Relaxed structures from a DFT study of these cases:
- B on C's site with added H near the interface of SiO2 on 4H-SiC(11-20)
- B on C's site near the interface of SiO2 on 4H-SiC(11-20)

They can include metastable forms and reference structures, such as a clean host or a free molecule. Learned potentials proposed many of the starting structures, and made any amorphous part.

A periodic cell (BC79H5O57Si106, charge +1, net moment 1 μB), relaxed in r2SCAN:
248
Lattice="10.6618 0 0 0 10.0772 0 0.455 0.5969 26.1351" pbc="T T T"
C 8.1 2.129 0.515
Si 2.8 0.173 0.615
C 2.818 2.094 0.583
C 6.416 9.534 0.607
Si 8.116 0.227 0.704
Si 4.567 5.203 0.71
C 4.548 7.093 0.656
C 10.047 7.238 0.737
Si 6.339 7.639 0.654
Si 1.015 2.65 0.763
Si 6.327 2.739 0.76
C 0.929 4.546 0.77
C 6.333 4.611 0.807
Si 9.917 5.369 0.774
C 1.083 9.53 0.752
Si 1.172 7.686 0.881
Si 9.016 2.746 2.127
Si 0.121 0.189 2.216
Si 5.444 0.166 2.152
Si 3.693 2.685 2.178
C 3.68 4.568 2.233
C 7.265 7.124 2.216
Si 3.715 7.729 2.243
Si 9.041 7.787 2.226
C 3.671 9.633 2.19
C 9.01 9.674 2.222
C 0.114 2.072 2.257
C 5.457 2.054 2.252
C 9.022 4.637 2.26
Si 1.907 5.179 2.278
Si 7.244 5.24 2.298
C 1.978 7.049 2.367
Si 2.796 0.184 3.739
Si 8.122 0.212 3.749
C 2.789 2.076 3.735
C 8.128 2.105 3.715
C 6.352 9.632 3.72
Si 1.007 2.697 3.785
Si 6.346 2.699 3.774
C 1.011 4.578 3.812
C 6.344 4.589 3.807
Si 4.572 5.216 3.772
Si 9.905 5.229 3.796
C 4.606 7.115 3.77
C 9.909 7.131 3.779
Si 1.03 7.736 3.814
Si 6.374 7.748 3.756
C 1.022 9.626 3.759
Si 0.127 0.184 5.298
Si 5.459 0.184 5.276
C 0.122 2.075 5.321
C 5.458 2.076 5.312
Si 3.679 2.7 5.283
Si 9.011 2.71 5.282
C 3.681 4.59 5.312
C 9.012 4.596 5.326
Si 1.907 5.22 5.328
Si 7.237 5.225 5.325
C 1.916 7.115 5.343
C 7.247 7.122 5.307
Si 3.693 7.741 5.297
Si 9.017 7.751 5.307
C 3.683 9.629 5.288
C 9.008 9.642 5.296
Si 2.793 0.185 6.826
Si 8.121 0.189 6.832
C 2.789 2.079 6.831
C 8.12 2.083 6.834
Si 6.343 2.704 6.846
Si 4.573 5.224 6.842
C 4.579 7.118 6.835
Si 6.352 7.745 6.835
C 1.014 9.632 6.846
C 6.345 9.633 6.831
Si 1.011 2.703 6.853
C 1.015 4.59 6.868
C 6.346 4.593 6.863
Si 9.903 5.226 6.852
C 9.906 7.123 6.851
Si 1.021 7.744 6.858
C 5.453 2.081 8.396
C 10.781 2.081 8.403
Si 3.676 2.704 8.365
Si 9.005 2.705 8.376
C 3.682 4.592 8.388
C 9.012 4.594 8.39
Si 1.907 5.223 8.394
Si 7.238 5.227 8.386
C 1.914 7.118 8.395
C 7.24 7.122 8.383
Si 3.689 7.743 8.36
Si 9.014 7.746 8.378
C 3.679 9.632 8.375
C 9.006 9.635 8.381
Si 5.455 10.262 8.372
Si 10.783 10.264 8.379
C 2.779 2.08 9.902
C 8.113 2.08 9.925
Si 1.004 2.702 9.941
Si 6.339 2.704 9.932
C 1.017 4.589 9.944
C 6.35 4.596 9.936
Si 4.577 5.228 9.91
Si 9.906 5.226 9.914
C 4.583 7.119 9.892
C 9.914 7.119 9.915
Si 1.015 7.745 9.912
Si 6.362 7.747 9.918
C 1.008 9.636 9.925
C 6.339 9.635 9.926
Si 2.783 10.268 9.904
Si 8.118 10.261 9.916
Si 3.662 2.689 11.425
C 1.9 7.113 11.447
C 7.298 7.123 11.447
Si 3.66 7.753 11.388
C 5.438 2.084 11.492
C 10.766 2.08 11.513
Si 8.997 2.702 11.456
C 3.678 4.575 11.457
C 9.024 4.591 11.456
Si 1.909 5.223 11.467
Si 7.254 5.232 11.453
Si 9.059 7.748 11.456
C 3.662 9.646 11.458
C 9.006 9.633 11.46
Si 5.444 10.266 11.463
Si 10.775 10.259 11.46
C 2.727 2.077 12.928
C 8.086 2.065 12.996
Si 6.336 2.702 13.034
C 1.043 4.603 13.041
C 6.371 4.591 13.021
Si 4.594 5.133 12.968
Si 9.919 5.237 12.972
B 4.64 7.146 12.971
C 9.956 7.118 13.021
Si 1.081 7.734 13.004
Si 6.46 7.779 12.984
C 0.989 9.614 13.006
C 6.336 9.667 13.005
Si 8.107 10.247 13
Si 2.73 10.254 12.988
Si 0.99 2.715 13.061
H 4.16 8.108 13.602
Si 8.963 2.73 14.45
Si 3.561 2.589 14.46
C 9.023 4.609 14.488
Si 7.289 5.302 14.501
C 9.003 9.558 14.499
C 3.671 9.725 14.542
Si 10.71 10.215 14.514
C 10.706 2.03 14.602
C 5.352 2.06 14.575
Si 1.827 5.242 14.611
C 2.038 7.099 14.567
C 7.288 7.159 14.551
Si 9.042 7.7 14.565
Si 5.464 10.218 14.582
C 3.72 4.614 14.66
Si 3.843 6.747 14.674
H 8.512 9.944 15.402
H 2.84 2.183 15.679
O 3.191 9.285 15.747
O 0.675 9.474 15.831
O 5.453 2.651 15.918
O 0.898 4.955 15.887
O 6.457 4.954 15.866
O 9.735 6.911 15.884
O 4.79 7.115 15.929
Si 1.815 8.338 15.945
O 6.134 9.419 15.852
O 8.409 2.321 15.954
O 0.295 2.389 16.027
Si 9.956 5.287 15.961
Si 6.32 7.791 16.026
Si 5.03 4.237 16.076
Si 9.625 2.766 16.968
O 9.518 4.389 17.244
O 1.714 7.583 17.347
O 4.372 4.59 17.477
O 7 7.479 17.458
O 9.608 2.018 18.357
Si 1.768 7.776 18.96
Si 7.201 8.114 18.958
O 8.64 8.868 18.996
Si 4.578 4.256 19.05
O 3.346 8.022 19.208
O 5.887 9.045 19.151
O 3.999 2.798 19.316
O 0.659 8.897 19.343
O 6.153 4.278 19.372
O 3.733 10.417 19.619
O 1.434 6.451 19.832
Si 9.313 2.083 19.948
O 3.789 5.321 19.936
Si 4.436 9.012 19.866
Si 9.873 9.191 20.023
O 7.766 2.404 20.231
O 7.22 7.063 20.172
Si 3.304 1.716 20.268
O 1.714 1.963 20.255
O 9.736 0.643 20.493
O 10.184 3.204 20.712
Si 6.886 3.669 20.692
Si 2.487 5.691 20.819
Si 0.999 2.963 21.309
O 1.769 4.379 21.398
O 7.751 4.843 21.361
O 9.758 8.369 21.397
O 4.62 8.633 21.42
Si 7.191 6.331 21.621
O 3.715 1.748 21.824
O 5.775 3.25 21.762
O 3.026 6.612 22.039
O 5.67 6.344 22.184
Si 4.425 7.36 22.401
Si 4.997 2.192 22.685
O 1.005 2.293 22.79
O 8.129 6.992 22.755
Si 9.008 8.345 22.825
O 5.919 0.918 22.975
O 8.014 9.579 23.116
Si 7.211 0.66 23.915
O 8.086 2.032 23.919
O 4.424 7.9 23.916
O 10.042 3.785 24.041
O 10.15 8.28 23.972
O 4.533 2.885 24.053
Si 0.856 3.137 24.162
O 2.225 4.022 24.332
O 7.589 4.569 24.429
Si 8.645 3.313 24.738
Si 3.636 3.673 25.122
Si 3.963 8.365 25.381
Si 10.305 8.992 25.406
O 6.481 10.475 25.369
O 4.316 5.103 25.524
Si 7.765 5.806 25.496
O 7.446 7.431 25.459
O 0.969 9.969 25.526
O 3.873 10.004 25.478
O 9.148 10.125 25.518
O 0.754 2.462 25.635
H 6.011 2.89 25.735
O 9.375 5.664 25.673
O 2.474 7.757 25.7
H 1.911 5.539 26.035

A periodic cell (BC79H5O57Si106, charge +2), relaxed in r2SCAN:
248
Lattice="10.6618 0 0 0 10.0772 0 0.455 0.5969 26.1351" pbc="T T T"
C 8.1 2.129 0.513
Si 2.8 0.175 0.612
C 2.818 2.095 0.582
C 6.416 9.534 0.604
Si 8.116 0.228 0.7
Si 4.567 5.204 0.706
C 4.548 7.093 0.656
C 10.046 7.238 0.736
Si 6.339 7.639 0.651
Si 1.015 2.651 0.761
Si 6.326 2.739 0.756
C 0.928 4.547 0.769
C 6.332 4.611 0.805
Si 9.917 5.37 0.77
C 1.083 9.532 0.751
Si 1.171 7.687 0.879
Si 5.443 0.167 2.147
Si 9.016 2.747 2.121
Si 0.12 0.19 2.212
Si 3.693 2.686 2.173
C 3.679 4.569 2.232
C 7.265 7.124 2.215
Si 3.714 7.73 2.24
Si 9.04 7.788 2.221
C 3.67 9.633 2.19
C 9.009 9.675 2.221
C 0.113 2.073 2.257
C 5.457 2.055 2.251
C 9.021 4.637 2.259
Si 1.906 5.18 2.274
Si 7.244 5.24 2.293
C 1.978 7.05 2.366
Si 2.794 0.185 3.734
Si 8.121 0.213 3.744
C 2.788 2.076 3.735
C 8.128 2.105 3.714
C 6.351 9.633 3.719
Si 1.007 2.698 3.781
Si 6.346 2.699 3.768
C 1.01 4.579 3.811
C 6.342 4.589 3.806
Si 4.572 5.217 3.766
Si 9.904 5.23 3.791
C 4.605 7.116 3.77
C 9.908 7.132 3.779
Si 1.028 7.737 3.809
Si 6.373 7.749 3.751
C 1.022 9.626 3.758
Si 0.126 0.185 5.292
Si 5.458 0.184 5.27
C 0.121 2.075 5.321
C 5.457 2.077 5.312
Si 3.679 2.7 5.277
Si 9.01 2.711 5.276
C 3.68 4.59 5.312
C 9.011 4.597 5.325
Si 1.906 5.22 5.322
Si 7.236 5.226 5.319
C 1.915 7.115 5.342
C 7.246 7.122 5.308
Si 3.692 7.741 5.291
Si 9.016 7.751 5.302
C 3.683 9.63 5.288
C 9.007 9.642 5.296
Si 2.791 0.185 6.818
Si 8.12 0.19 6.825
C 2.788 2.079 6.832
C 8.118 2.083 6.835
Si 1.01 2.703 6.846
Si 6.343 2.704 6.839
Si 4.572 5.224 6.835
Si 9.901 5.227 6.845
C 4.577 7.118 6.836
Si 6.351 7.746 6.83
C 1.014 9.632 6.845
C 6.344 9.633 6.832
C 1.013 4.591 6.868
C 6.344 4.593 6.863
C 9.905 7.123 6.852
Si 1.019 7.744 6.85
C 5.451 2.081 8.397
C 10.779 2.081 8.404
Si 3.675 2.705 8.357
Si 9.004 2.706 8.369
C 3.679 4.592 8.389
C 9.01 4.594 8.391
Si 1.904 5.223 8.386
Si 7.237 5.228 8.379
C 1.912 7.118 8.395
C 7.238 7.122 8.385
Si 3.687 7.743 8.352
Si 9.012 7.747 8.372
C 3.679 9.631 8.375
C 9.005 9.635 8.382
Si 5.455 10.263 8.365
Si 10.781 10.265 8.37
C 2.776 2.082 9.905
C 8.111 2.08 9.927
Si 0.999 2.703 9.934
Si 6.339 2.705 9.923
C 1.013 4.588 9.944
C 6.347 4.596 9.938
Si 4.577 5.228 9.9
Si 9.901 5.226 9.908
C 4.582 7.118 9.895
C 9.911 7.119 9.918
Si 1.012 7.745 9.902
Si 6.362 7.746 9.913
C 1.008 9.636 9.925
C 6.339 9.634 9.929
Si 2.78 10.27 9.889
Si 8.118 10.262 9.909
Si 3.662 2.691 11.416
Si 7.251 5.232 11.446
C 1.9 7.111 11.446
Si 3.658 7.748 11.378
Si 10.771 10.259 11.449
C 5.434 2.085 11.495
C 10.762 2.079 11.516
Si 8.992 2.704 11.452
C 3.672 4.579 11.46
C 9.019 4.591 11.459
Si 1.901 5.223 11.459
C 7.292 7.122 11.455
Si 9.057 7.747 11.452
C 3.667 9.644 11.454
C 9.005 9.632 11.463
Si 5.45 10.268 11.455
C 2.727 2.082 12.939
Si 2.711 10.27 12.938
C 8.079 2.068 13.003
Si 6.33 2.703 13.025
C 1.039 4.601 13.04
C 6.359 4.598 13.027
Si 4.583 5.127 12.963
Si 9.911 5.237 12.971
C 9.956 7.118 13.024
B 4.63 7.171 12.992
Si 1.076 7.73 12.991
Si 6.465 7.777 12.992
C 0.991 9.612 13.006
C 6.346 9.665 13.006
Si 8.121 10.249 13
Si 0.975 2.715 13.06
H 4.114 8.096 13.61
Si 3.547 2.62 14.466
Si 8.958 2.734 14.456
C 9.02 4.612 14.492
Si 7.289 5.3 14.506
C 9.013 9.556 14.509
Si 10.715 10.226 14.511
C 10.702 2.035 14.605
C 5.33 2.056 14.589
Si 1.803 5.233 14.611
C 2.043 7.088 14.567
C 7.289 7.157 14.562
Si 9.045 7.697 14.568
C 3.689 9.755 14.556
Si 5.528 10.222 14.584
C 3.718 4.616 14.673
Si 3.851 6.672 14.704
H 8.529 9.945 15.415
O 3.235 9.255 15.65
H 2.831 2.192 15.685
O 0.731 9.511 15.826
O 5.451 2.636 15.92
O 6.458 4.942 15.87
O 0.892 4.953 15.895
O 9.754 6.917 15.884
O 4.788 7.11 15.941
Si 1.764 8.289 15.937
O 6.131 9.409 15.862
O 8.404 2.319 15.956
O 0.289 2.392 16.028
Si 9.948 5.285 15.972
Si 6.329 7.775 16.045
Si 5.04 4.225 16.107
Si 9.617 2.761 16.979
O 9.507 4.387 17.247
O 1.738 7.583 17.349
O 4.366 4.583 17.489
O 7.01 7.464 17.467
O 9.605 2.008 18.36
Si 1.776 7.777 18.98
Si 7.207 8.106 18.974
O 8.645 8.86 18.994
Si 4.577 4.251 19.073
O 5.889 9.036 19.141
O 3.353 8.03 19.199
O 3.982 2.799 19.32
O 0.656 8.892 19.329
O 6.155 4.265 19.368
O 3.748 10.419 19.615
O 1.442 6.448 19.835
O 3.796 5.332 19.942
Si 4.445 9.012 19.872
Si 9.314 2.076 19.958
Si 9.874 9.183 20.029
O 7.766 2.396 20.231
O 7.22 7.056 20.182
Si 3.302 1.709 20.278
O 1.71 1.945 20.259
O 9.739 0.635 20.494
O 10.187 3.199 20.708
Si 6.886 3.66 20.697
Si 2.491 5.686 20.831
Si 1 2.952 21.313
O 1.778 4.366 21.391
O 7.751 4.835 21.362
O 9.762 8.356 21.395
O 4.627 8.624 21.419
Si 7.193 6.322 21.634
O 3.713 1.739 21.83
O 5.765 3.245 21.754
O 3.026 6.612 22.046
O 5.669 6.335 22.189
Si 4.429 7.355 22.41
Si 4.997 2.186 22.69
O 1.003 2.287 22.793
O 8.133 6.985 22.761
Si 9.012 8.34 22.828
O 5.923 0.914 22.971
O 8.018 9.576 23.11
Si 7.215 0.657 23.913
O 8.087 2.031 23.915
O 4.428 7.901 23.919
O 10.042 3.785 24.037
O 10.156 8.279 23.971
O 4.535 2.884 24.054
Si 0.854 3.135 24.163
O 2.224 4.019 24.33
O 7.587 4.568 24.427
Si 8.645 3.313 24.734
Si 3.635 3.673 25.12
Si 3.963 8.367 25.381
Si 10.306 8.993 25.404
O 6.482 10.472 25.366
O 4.314 5.104 25.522
Si 7.765 5.806 25.493
O 7.446 7.431 25.458
O 0.97 9.97 25.526
O 3.874 10.006 25.477
O 9.147 10.124 25.515
O 0.751 2.462 25.637
H 6.01 2.886 25.734
O 9.374 5.662 25.671
O 2.474 7.757 25.7
H 1.911 5.54 26.033

A periodic cell (BC79H5O57Si106, charge -1, net moment 1 μB), relaxed in r2SCAN:
248
Lattice="10.6618 0 0 0 10.0772 0 0.455 0.5969 26.1351" pbc="T T T"
C 8.1 2.117 0.511
Si 2.801 0.16 0.615
C 2.821 2.083 0.577
C 4.545 7.079 0.649
C 6.41 9.527 0.601
Si 8.114 0.213 0.706
Si 4.567 5.192 0.713
C 10.045 7.226 0.732
Si 6.334 7.632 0.656
C 1.082 9.519 0.741
Si 1.019 2.638 0.765
Si 6.325 2.727 0.764
C 0.929 4.534 0.765
C 6.332 4.599 0.806
Si 9.917 5.357 0.777
Si 1.171 7.674 0.879
Si 5.442 0.145 2.148
Si 9.02 2.733 2.131
Si 0.126 0.175 2.213
C 5.459 2.038 2.249
Si 3.695 2.671 2.18
C 3.679 4.554 2.228
C 7.264 7.111 2.207
Si 3.717 7.72 2.243
Si 9.039 7.776 2.227
C 3.67 9.619 2.18
C 9.01 9.662 2.216
C 0.118 2.058 2.252
C 9.024 4.623 2.256
Si 1.906 5.166 2.28
Si 7.246 5.229 2.3
C 1.976 7.035 2.359
Si 2.796 0.167 3.732
C 2.793 2.06 3.731
C 8.133 2.091 3.71
Si 6.37 7.739 3.749
C 1.022 9.612 3.749
C 6.351 9.62 3.713
Si 8.122 0.198 3.755
Si 1.011 2.681 3.788
Si 6.35 2.684 3.776
C 1.011 4.563 3.807
C 6.347 4.575 3.801
Si 4.574 5.203 3.772
Si 9.905 5.217 3.798
C 4.604 7.101 3.76
C 9.905 7.117 3.771
Si 1.027 7.725 3.816
Si 0.129 0.163 5.298
Si 5.464 0.172 5.279
C 0.127 2.058 5.317
C 5.464 2.063 5.307
Si 3.685 2.684 5.285
Si 9.015 2.695 5.287
C 3.685 4.573 5.305
C 9.014 4.582 5.322
Si 1.91 5.206 5.329
Si 7.237 5.212 5.327
C 1.914 7.099 5.334
C 7.243 7.108 5.296
Si 3.69 7.728 5.288
Si 9.016 7.739 5.308
C 3.685 9.616 5.278
C 9.01 9.627 5.289
Si 2.799 0.169 6.828
Si 8.123 0.171 6.83
C 2.796 2.062 6.825
C 8.125 2.067 6.831
Si 6.348 2.687 6.85
Si 4.574 5.207 6.842
C 4.577 7.101 6.814
C 9.904 7.108 6.843
Si 6.353 7.733 6.834
C 1.018 9.617 6.841
C 6.348 9.618 6.823
Si 1.018 2.687 6.855
C 1.021 4.575 6.861
C 6.349 4.577 6.86
Si 9.907 5.212 6.854
Si 1.019 7.731 6.852
Si 3.688 7.728 8.339
C 5.46 2.062 8.392
C 10.788 2.067 8.398
Si 3.68 2.683 8.368
Si 9.013 2.691 8.379
C 3.685 4.571 8.38
C 9.018 4.579 8.385
Si 1.91 5.207 8.394
Si 7.243 5.212 8.392
C 1.909 7.104 8.384
C 7.243 7.105 8.37
Si 9.013 7.734 8.375
C 3.683 9.613 8.365
C 9.011 9.621 8.376
Si 5.458 10.242 8.37
Si 10.789 10.252 8.385
C 4.598 7.084 9.845
C 2.783 2.051 9.893
C 8.124 2.068 9.924
Si 1.012 2.689 9.943
Si 6.346 2.689 9.937
C 1.02 4.576 9.937
C 6.361 4.579 9.934
Si 4.58 5.188 9.921
Si 9.908 5.212 9.917
C 9.907 7.106 9.909
Si 1.012 7.732 9.914
Si 6.37 7.731 9.906
C 1.009 9.621 9.926
C 6.346 9.618 9.92
Si 2.784 10.245 9.899
Si 8.128 10.249 9.918
Si 3.675 7.748 11.285
Si 3.664 2.658 11.427
C 3.679 4.525 11.444
C 1.911 7.105 11.435
C 7.28 7.116 11.449
C 3.675 9.617 11.442
C 5.448 2.067 11.482
C 10.78 2.081 11.515
Si 9.008 2.697 11.462
C 9.03 4.585 11.458
Si 1.927 5.205 11.468
Si 7.245 5.216 11.472
Si 9.05 7.74 11.456
C 9.011 9.626 11.459
Si 5.448 10.258 11.461
Si 10.788 10.257 11.474
C 2.743 2.016 12.924
B 4.627 7.017 12.936
H 3.55 7.509 12.936
C 8.095 2.055 12.997
Si 6.335 2.682 13.044
C 6.371 4.558 13.027
Si 4.555 5.085 13.019
Si 9.949 5.231 12.972
C 9.958 7.114 13.007
Si 1.08 7.742 13.021
Si 6.399 7.8 12.966
C 1.007 9.614 13.024
C 6.32 9.672 13.007
Si 2.778 10.213 13.009
Si 8.097 10.241 12.992
Si 1.027 2.724 13.066
C 1.084 4.626 13.055
Si 8.975 2.74 14.443
Si 3.56 2.552 14.465
C 9.028 4.618 14.485
Si 7.271 5.306 14.495
C 7.268 7.17 14.519
Si 9.027 7.705 14.532
C 3.725 9.521 14.545
C 8.995 9.562 14.474
Si 10.7 10.224 14.518
C 5.363 2.035 14.582
C 10.719 2.043 14.594
C 3.695 4.442 14.626
Si 1.987 5.314 14.62
C 2.07 7.207 14.595
Si 3.885 7.681 14.595
Si 5.46 10.227 14.608
H 8.506 9.94 15.379
H 2.873 1.992 15.645
O 0.947 5.036 15.843
O 5.481 2.683 15.903
O 6.419 5.01 15.861
Si 10.005 5.313 15.922
O 9.711 6.927 15.862
O 4.787 7.276 15.917
O 0.544 9.495 15.895
O 3.045 9.474 15.881
O 6.228 9.473 15.863
O 8.445 2.34 15.966
O 0.333 2.424 16.011
Si 4.981 4.267 15.998
Si 6.343 7.828 16.013
Si 1.745 8.416 15.997
Si 9.673 2.802 16.948
O 9.587 4.422 17.23
O 4.357 4.609 17.44
O 1.615 7.612 17.386
O 7.029 7.494 17.452
O 9.659 2.058 18.351
Si 7.206 8.13 18.938
Si 4.56 4.287 18.997
Si 1.733 7.805 18.977
O 8.634 8.906 19.007
O 5.878 9.041 19.15
O 3.317 8.042 19.219
O 3.997 2.827 19.313
O 6.129 4.321 19.364
O 0.661 8.95 19.399
O 3.747 10.439 19.618
Si 9.319 2.122 19.925
O 3.764 5.343 19.901
O 1.405 6.486 19.868
Si 4.425 9.021 19.854
Si 9.859 9.233 20.036
O 7.767 2.447 20.181
O 7.236 7.085 20.164
Si 3.308 1.74 20.253
O 1.714 1.975 20.251
O 9.71 0.684 20.505
O 10.184 3.229 20.719
Si 6.874 3.694 20.66
Si 2.481 5.706 20.807
Si 1 2.975 21.305
O 7.748 4.856 21.343
O 1.777 4.387 21.396
O 9.744 8.4 21.404
O 4.609 8.645 21.414
Si 7.193 6.345 21.602
O 5.788 3.255 21.749
O 3.715 1.771 21.813
O 3.031 6.61 22.037
O 5.67 6.357 22.163
Si 4.425 7.368 22.392
Si 5.001 2.205 22.672
O 8.128 6.991 22.747
O 1.008 2.298 22.783
Si 8.997 8.348 22.829
O 5.919 0.928 22.964
O 7.997 9.577 23.116
Si 7.205 0.666 23.913
O 8.089 2.032 23.91
O 4.425 7.896 23.91
O 4.539 2.894 24.041
O 10.044 3.778 24.042
O 10.139 8.273 23.972
Si 0.859 3.133 24.162
O 2.23 4.016 24.326
O 7.593 4.563 24.425
Si 8.646 3.307 24.744
Si 3.639 3.666 25.124
Si 3.962 8.353 25.38
Si 10.3 8.982 25.409
O 6.479 10.477 25.36
O 4.318 5.098 25.519
Si 7.763 5.796 25.501
O 7.44 7.419 25.454
O 0.966 9.955 25.51
O 3.868 9.992 25.467
O 9.143 10.117 25.512
O 0.76 2.452 25.629
H 6.014 2.888 25.732
O 9.374 5.655 25.672
O 2.47 7.745 25.691
H 1.912 5.528 26.031

A periodic cell (BC79H5O57Si106, charge +1, net moment 1 μB), relaxed in r2SCAN:
248
Lattice="10.6618 0 0 0 10.0772 0 0.455 0.5969 26.1351" pbc="T T T"
C 8.119 2.134 0.504
Si 2.826 0.179 0.594
C 2.842 2.098 0.571
C 4.574 7.1 0.632
Si 6.366 7.647 0.642
C 6.439 9.543 0.613
Si 8.14 0.236 0.697
Si 6.349 2.75 0.745
Si 4.591 5.208 0.686
C 10.074 7.243 0.725
C 1.108 9.535 0.733
Si 1.04 2.658 0.757
C 0.957 4.554 0.759
C 6.358 4.621 0.792
Si 9.944 5.375 0.757
Si 1.198 7.691 0.865
Si 5.474 0.175 2.144
Si 9.045 2.754 2.111
Si 0.152 0.197 2.199
C 5.485 2.063 2.239
Si 3.722 2.693 2.16
C 3.711 4.577 2.217
C 9.053 4.645 2.246
C 7.298 7.132 2.201
Si 3.746 7.737 2.22
Si 9.074 7.796 2.211
C 3.701 9.641 2.168
C 9.042 9.683 2.21
C 0.143 2.081 2.252
Si 1.938 5.188 2.264
Si 7.274 5.249 2.28
C 2.01 7.058 2.351
Si 2.83 0.195 3.713
Si 8.158 0.222 3.733
C 2.823 2.087 3.721
C 8.162 2.115 3.702
C 4.643 7.125 3.749
Si 6.41 7.759 3.737
C 1.058 9.636 3.741
C 6.389 9.642 3.704
Si 1.041 2.708 3.774
Si 6.381 2.71 3.756
C 1.047 4.589 3.801
C 6.379 4.599 3.792
Si 4.608 5.226 3.754
Si 9.94 5.239 3.78
C 9.947 7.141 3.763
Si 1.066 7.747 3.798
Si 0.168 0.197 5.279
Si 5.5 0.196 5.251
C 0.161 2.088 5.312
C 5.496 2.089 5.295
Si 3.718 2.714 5.264
Si 9.05 2.722 5.266
C 3.721 4.603 5.301
C 9.052 4.608 5.313
Si 1.946 5.232 5.316
Si 7.276 5.236 5.308
C 1.957 7.128 5.331
C 7.289 7.132 5.286
Si 3.733 7.754 5.274
Si 9.059 7.762 5.288
C 3.724 9.642 5.254
C 9.05 9.653 5.276
Si 2.838 0.201 6.783
Si 8.168 0.203 6.807
C 2.832 2.096 6.813
C 8.163 2.096 6.819
Si 1.054 2.717 6.841
Si 6.386 2.717 6.826
C 6.388 4.606 6.849
Si 4.616 5.238 6.831
Si 9.946 5.239 6.839
C 4.625 7.132 6.814
C 9.953 7.135 6.833
Si 1.066 7.759 6.845
Si 6.4 7.759 6.81
C 1.061 9.647 6.826
C 6.394 9.646 6.798
C 1.059 4.606 6.861
Si 5.508 0.202 8.327
Si 3.722 2.729 8.344
Si 3.733 7.762 8.329
C 9.062 9.647 8.35
C 3.731 9.651 8.314
Si 0.17 0.203 8.36
C 0.165 2.098 8.393
C 5.498 2.097 8.373
Si 9.051 2.72 8.361
C 3.728 4.614 8.386
C 9.057 4.608 8.38
Si 1.949 5.239 8.392
Si 7.283 5.239 8.372
C 1.961 7.135 8.394
C 7.294 7.132 8.356
Si 9.069 7.761 8.357
Si 2.829 0.236 9.814
C 2.822 2.122 9.876
C 8.164 2.094 9.91
Si 1.045 2.726 9.936
Si 6.389 2.719 9.907
C 1.062 4.614 9.946
C 6.393 4.608 9.923
Si 4.623 5.235 9.921
Si 9.946 5.238 9.911
C 4.639 7.124 9.873
C 9.967 7.131 9.905
Si 1.074 7.767 9.92
Si 6.416 7.761 9.876
C 6.407 9.646 9.867
C 1.071 9.655 9.904
Si 8.187 10.276 9.882
Si 3.711 7.848 11.292
C 3.721 9.703 11.297
Si 3.703 2.672 11.43
Si 9.049 2.72 11.446
C 7.316 7.124 11.418
Si 9.11 7.758 11.44
C 9.095 9.645 11.414
Si 5.516 10.295 11.379
C 5.488 2.101 11.453
C 10.82 2.094 11.511
C 3.724 4.608 11.494
C 9.057 4.604 11.452
Si 1.947 5.236 11.492
Si 7.276 5.231 11.453
C 1.977 7.132 11.496
Si 0.199 10.269 11.46
C 2.784 1.974 12.914
Si 6.517 7.859 12.911
C 6.481 9.717 12.882
Si 2.853 10.147 12.896
Si 8.211 10.28 12.932
C 8.137 2.093 12.984
Si 6.357 2.667 13.026
C 6.362 4.605 13.029
Si 9.97 5.231 12.976
C 9.986 7.114 12.991
C 1.068 9.605 13.027
Si 1.059 2.704 13.074
C 1.109 4.614 13.061
Si 4.549 4.957 13.112
Si 1.118 7.734 13.094
B 4.516 7.797 13.132
H 4.246 6.594 13.585
C 4.024 9.115 13.999
C 9.039 9.559 14.432
Si 5.542 10.13 14.44
C 5.359 1.958 14.539
Si 3.57 2.48 14.471
Si 9.012 2.734 14.456
C 9.039 4.612 14.484
Si 7.287 5.291 14.513
C 7.269 7.154 14.49
Si 9.044 7.703 14.496
Si 10.758 10.2 14.54
C 10.756 2.023 14.614
C 3.696 4.386 14.662
Si 1.972 5.287 14.652
C 1.966 7.161 14.726
Si 3.524 8.048 15.345
H 8.538 9.952 15.326
H 2.888 1.89 15.643
O 0.931 4.943 15.849
O 9.729 6.917 15.821
O 6.214 9.436 15.77
O 5.489 2.588 15.867
O 6.423 4.949 15.858
Si 10.002 5.284 15.942
O 4.82 7.216 15.918
O 0.528 9.464 15.935
O 8.465 2.317 15.96
O 0.348 2.388 16.033
Si 5.002 4.181 16.038
Si 6.353 7.801 16
Si 1.343 8.107 16.294
O 2.83 8.751 16.623
Si 9.682 2.768 16.974
O 9.562 4.395 17.232
O 4.322 4.511 17.44
O 7.082 7.477 17.407
O 0.976 7.265 17.622
O 9.682 2.033 18.374
Si 7.08 8.085 18.934
Si 4.43 4.262 19.035
O 5.622 8.792 19.014
Si 1.41 7.687 19.139
O 8.419 9.003 19.052
O 3 7.967 19.222
O 3.936 2.777 19.343
O 5.985 4.405 19.427
O 0.456 8.957 19.453
O 3.654 10.37 19.565
O 3.523 5.317 19.827
Si 4.199 8.891 19.783
Si 9.255 2.145 19.935
O 7.702 2.528 20.052
Si 9.661 9.267 20.082
O 1.169 6.458 20.163
O 7.201 7.07 20.175
Si 3.244 1.657 20.254
O 1.649 1.896 20.279
O 9.546 0.71 20.574
Si 6.8 3.717 20.648
O 10.141 3.205 20.763
Si 2.359 5.639 20.91
O 7.704 4.841 21.35
O 4.45 8.549 21.342
Si 0.948 2.885 21.35
O 9.588 8.393 21.418
O 1.752 4.275 21.487
Si 7.158 6.33 21.617
O 5.753 3.2 21.735
O 3.688 1.679 21.806
O 3.005 6.485 22.129
O 5.63 6.332 22.154
Si 4.371 7.319 22.389
Si 4.961 2.158 22.659
O 0.972 2.203 22.829
O 8.071 6.954 22.798
Si 8.93 8.321 22.876
O 5.882 0.894 22.986
O 7.941 9.543 23.192
Si 7.171 0.67 23.931
O 8.064 2.03 23.909
O 4.431 7.915 23.885
O 4.52 2.878 24.023
O 10.049 3.766 24.036
O 10.125 8.27 23.971
Si 0.854 3.101 24.169
O 2.218 3.997 24.33
O 7.604 4.57 24.421
Si 8.646 3.305 24.722
Si 3.644 3.671 25.103
Si 3.983 8.371 25.355
Si 10.321 8.996 25.393
O 6.473 10.512 25.399
O 4.331 5.101 25.506
Si 7.793 5.812 25.478
O 7.478 7.44 25.453
O 0.993 9.966 25.505
O 3.887 10.009 25.454
O 9.174 10.136 25.515
O 0.756 2.455 25.655
H 6.026 2.911 25.721
O 9.402 5.669 25.656
O 2.498 7.756 25.686
H 1.939 5.543 26.022
